{"compound": "ordered In0.5Ga0.5P0.25Sb0.75", "space_group": "P-4m2", "method": "LDA", "remark": "doubtful: it includes the strain energy of another functional's geometry", "E_form [eV atom⁻¹]": -0.1}
{"compound": "LaAu4Sn3", "space_group": "P4/mmm", "method": "PBEsol", "E_form [eV atom⁻¹]": -0.4}
{"compound": "Nb2MnPt9", "space_group": "P4/mmm", "method": "OFR2", "remark": "doubtful: it includes the strain energy of another functional's geometry", "E_form [eV atom⁻¹]": -0.6}
{"compound": "RbNaZnSe2", "space_group": "C2/c", "method": "MACE-MPA-0 (machine-learned potential)", "E_form [eV atom⁻¹]": -1.0}
{"compound": "CdPb4Se5", "space_group": "I4/mmm", "method": "LDA", "E_form [eV atom⁻¹]": -0.6}
{"compound": "V2IrNi2Si4", "space_group": "P3m1", "method": "PBEsol", "E_form [eV atom⁻¹]": -0.3}
{"compound": "C10H6Te2", "space_group": "P-1", "method": "rVV10", "E_form [eV atom⁻¹]": 0.1}
{"compound": "Sr8Ir4Fe3Co", "space_group": "R3m", "method": "r2SCAN", "E_form [eV atom⁻¹]": -0.1}
{"compound": "ordered MnAl1.5Ga1.5", "space_group": "P2/m", "method": "r2SCAN", "remark": "doubtful: it includes the strain energy of another functional's geometry", "E_form [eV atom⁻¹]": -0.1}
{"compound": "TiTa2VS8", "space_group": "P2/m", "method": "r2SCAN+D3(BJ)-ATM", "E_form [eV atom⁻¹]": -1.3}
{"compound": "In2B3AsSb4", "space_group": "R3m", "method": "r2SCAN", "E_form [eV atom⁻¹]": 0.3}
{"compound": "Hf4RuAlC2", "space_group": "P-6m2", "method": "PET-OMat-S (machine-learned potential)", "E_form [eV atom⁻¹]": -0.6}
{"compound": "CaMnF6", "space_group": "R-3", "method": "PBEsol", "E_form [eV atom⁻¹]": -2.9}
{"compound": "Ba2CaTaO6", "space_group": "C2/m", "method": "MS1", "E_form [eV atom⁻¹]": -2.9}
{"compound": "Nb3MoRu2", "space_group": "P4/mmm", "method": "MACE-MPA-0 (machine-learned potential)", "E_form [eV atom⁻¹]": -0.2}
{"compound": "NbCo2Al", "space_group": "P4/mmm", "method": "PET-OMat-S (machine-learned potential)", "E_form [eV atom⁻¹]": -0.3}
{"compound": "ZrTiNbSb", "space_group": "I4/mmm", "method": "HSE06", "E_form [eV atom⁻¹]": -0.4}
{"compound": "SnCl2", "space_group": "Fm-3m", "method": "SevenNet-l3i5 (machine-learned potential)", "remark": "doubtful: it includes the strain energy of another functional's geometry", "E_form [eV atom⁻¹]": -1.0, "expt.": "SnCl2 (Pnma): formation enthalpy = -328 kJ/mol (298 K)"}
{"compound": "La3Rh4Si4", "space_group": "Immm", "method": "BEEF-vdW", "E_form [eV atom⁻¹]": -1.0}
{"compound": "C26H26Br2N2O3", "space_group": "P-1", "method": "MS0", "remark": "doubtful: it includes the strain energy of another functional's geometry", "E_form [eV atom⁻¹]": -0.1}
{"compound": "MnPt2Co3", "space_group": "C2/m", "method": "r2SCAN", "E_form [eV atom⁻¹]": -0.2}
{"compound": "CO2", "space_group": "P42/mnm", "method": "r2SCAN+rVV10", "E_form [eV atom⁻¹]": -1.4}
{"compound": "Ti2WRuN4", "space_group": "P-6m2", "method": "LAK", "remark": "doubtful: it includes the strain energy of another functional's geometry", "E_form [eV atom⁻¹]": -0.7}
{"compound": "BaAl2ZrO6", "space_group": "R32", "method": "r2SCAN", "E_form [eV atom⁻¹]": -3.2}
{"compound": "Fe3Al5", "space_group": "P4/mmm", "method": "RPA@PBEsol", "remark": "doubtful: it includes the strain energy of another functional's geometry", "E_form [eV atom⁻¹]": -0.3}
{"compound": "Nb2Se", "space_group": "P4/nmm", "method": "HSE06+D3(BJ)", "E_form [eV atom⁻¹]": -0.7}
{"compound": "ordered GeS0.8Se1.2", "space_group": "C2/m", "method": "LDA", "remark": "doubtful: it includes the strain energy of another functional's geometry", "E_form [eV atom⁻¹]": -0.3}
{"compound": "Zn2Pb2As3P", "space_group": "C2", "method": "PET-OMat-S (machine-learned potential)", "E_form [eV atom⁻¹]": 0.0}
{"compound": "La2CoIr3B4C2", "space_group": "P42/mcm", "method": "r2SCAN", "E_form [eV atom⁻¹]": -0.6}
{"compound": "Pb6ZnSTe6", "space_group": "R3m", "method": "PET-OMAD-S (machine-learned potential)", "E_form [eV atom⁻¹]": -0.3}
{"compound": "Nb3Pt2", "space_group": "I4/mmm", "method": "SOGGA", "E_form [eV atom⁻¹]": -0.4}
{"compound": "Y2Pd6Al", "space_group": "C2/m", "method": "SG4", "E_form [eV atom⁻¹]": -0.8}